Within PET-OMat-S (machine-learned potential), ordered Mg0.5Zn0.5O in P-6m2, hexagonal (+2% uniaxial strain along [1-100], other dimensions held) is found to have a frequency of the lowest Γ-point optical mode (negative values denote imaginary frequencies) of 191.2 1/cm.